Relaxed structures from a DFT study of the reaction CH3* + H* → CH4(g) (recombinative desorption) at the two atoms of one dimer (Ge-CH3 and Sn-H) on otherwise H-covered Ge(001)-2×1

They can include metastable forms and reference structures, such as a clean host or a free molecule. Learned potentials proposed many of the starting structures, and made any amorphous part.

A slab (CGe111H50Sn), relaxed in r2SCAN+rVV10 with the first 64 atoms held:
163
Lattice="16.001 0 0 0 16.001 0 0 0 25" pbc="T T F"
H 2 0.829 6
H 6 0.829 6
H 10.001 0.829 6
H 14.001 0.829 6
H 2 3.171 6
H 6 3.171 6
H 10.001 3.171 6
H 14.001 3.171 6
H 2 4.829 6
H 6 4.829 6
H 10.001 4.829 6
H 14.001 4.829 6
H 2 7.171 6
H 6 7.171 6
H 10.001 7.171 6
H 14.001 7.171 6
H 2 8.83 6
H 6 8.83 6
H 10.001 8.83 6
H 14.001 8.83 6
H 2 11.172 6
H 6 11.172 6
H 10.001 11.172 6
H 14.001 11.172 6
H 2 12.83 6
H 6 12.83 6
H 10.001 12.83 6
H 14.001 12.83 6
H 2 15.172 6
H 6 15.172 6
H 10.001 15.172 6
H 14.001 15.172 6
Ge 2 2 7
Ge 6 2 7
Ge 10.001 2 7
Ge 14.001 2 7
Ge 2 6 7
Ge 6 6 7
Ge 10.001 6 7
Ge 14.001 6 7
Ge 2 10.001 7
Ge 6 10.001 7
Ge 10.001 10.001 7
Ge 14.001 10.001 7
Ge 2 14.001 7
Ge 6 14.001 7
Ge 10.001 14.001 7
Ge 14.001 14.001 7
Ge 0 2 8.414
Ge 4 2 8.414
Ge 8.001 2 8.414
Ge 12.001 2 8.414
Ge 0 6 8.414
Ge 4 6 8.414
Ge 8.001 6 8.414
Ge 12.001 6 8.414
Ge 0 10.001 8.414
Ge 4 10.001 8.414
Ge 8.001 10.001 8.414
Ge 12.001 10.001 8.414
Ge 0 14.001 8.414
Ge 4 14.001 8.414
Ge 8.001 14.001 8.414
Ge 12.001 14.001 8.414
Ge 4.03 0 9.821
Ge 7.965 0 9.819
Ge 12.032 0 9.821
Ge 15.97 0 9.821
Ge 4.03 3.999 9.82
Ge 7.971 4.001 9.823
Ge 12.027 4.001 9.825
Ge 15.971 3.999 9.819
Ge 4.034 8 9.822
Ge 7.975 8.001 9.829
Ge 12.033 8 9.825
Ge 15.968 8.001 9.825
Ge 4.03 12.002 9.82
Ge 7.971 12 9.823
Ge 12.027 11.999 9.825
Ge 15.972 12.003 9.819
Ge 1.999 0 11.149
Ge 9.996 0 11.141
Ge 2 3.999 11.148
Ge 2.002 8 11.148
Ge 2 12.001 11.148
Ge 9.997 4.011 11.161
Ge 10.008 8.001 11.162
Ge 9.998 11.99 11.161
Ge 5.998 0 11.317
Ge 14.002 0 11.317
Ge 5.997 3.997 11.313
Ge 14.004 3.995 11.312
Ge 6.002 8.001 11.322
Ge 13.998 8 11.328
Ge 5.997 12.004 11.313
Ge 14.004 12.006 11.312
Ge 1.999 2 12.512
Ge 9.996 1.998 12.506
Ge 2.003 6 12.51
Ge 10.007 6.009 12.54
Ge 2.003 10.001 12.511
Ge 10.007 9.992 12.54
Ge 1.999 14.001 12.512
Ge 9.996 14.004 12.506
Ge 5.997 1.999 12.778
Ge 14.001 1.998 12.78
Ge 6.001 5.992 12.775
Ge 14.01 5.987 12.777
Ge 6.001 10.009 12.776
Ge 14.011 10.014 12.777
Ge 5.997 14.001 12.778
Ge 14.001 14.003 12.78
Ge 0.117 2 14.072
Ge 3.882 1.999 14.07
Ge 8.114 1.998 14.066
Ge 11.879 1.978 14.062
Ge 11.911 5.937 14.081
Ge 0.122 5.997 14.07
Ge 3.886 5.997 14.068
Ge 8.106 6.009 14.08
Ge 0.122 10.004 14.07
Ge 3.886 10.003 14.068
Ge 8.106 9.992 14.08
Ge 11.911 10.064 14.081
Ge 0.117 14.001 14.072
Ge 3.882 14.001 14.07
Ge 8.114 14.004 14.066
Ge 11.879 14.023 14.062
Ge 0.752 0 15.333
Ge 3.248 0 15.332
Ge 8.747 0 15.331
Ge 11.241 0 15.331
Ge 0.755 3.999 15.333
Ge 3.249 3.999 15.331
Ge 8.749 3.997 15.327
Ge 11.245 3.956 15.328
Ge 0.752 8 15.328
Ge 3.248 8 15.324
Ge 0.755 12.002 15.333
Ge 3.249 12.001 15.332
Ge 8.748 12.005 15.327
Ge 11.245 12.045 15.328
Ge 8.585 8.001 15.423
Sn 11.258 8 15.546
H 0.217 -0.001 16.775
H 3.784 0 16.774
H 8.209 0 16.773
H 11.783 0 16.77
H 0.219 4 16.775
H 3.787 4 16.773
H 8.22 3.981 16.773
H 11.78 3.961 16.771
H 0.221 8 16.772
H 3.78 8 16.77
H 0.218 12 16.775
H 3.787 12.002 16.774
H 8.219 12.019 16.773
H 11.78 12.042 16.771
H 6.585 8.015 16.991
H 11.891 8.002 17.148
C 7.662 8 17.16
H 7.927 7.103 17.719
H 7.948 8.882 17.732
